First-principles data

Y$_{2}$Ni$_{8}$SnGe (Immm) was studied in AM05, where its computed band gap equals 0.00 eV.

Within HSE06, Cs$_{2}$Pd$_{2}$PtSe$_{4}$ (Fmmm) is found to have a computed band gap of 1.85 eV.